Simulation summary

- fcc Cu symmetric tilt Σ5 (210)/[001] GB with Ag solute, substituting for Cu 1.1 Å from the boundary plane, one solute atom per 0.86 nm²: r²SCAN (remark: this method missed its lab check) impurity segregation energy with respect to the substitutional position in bulk Cu (negative = attractive) -0.06 eV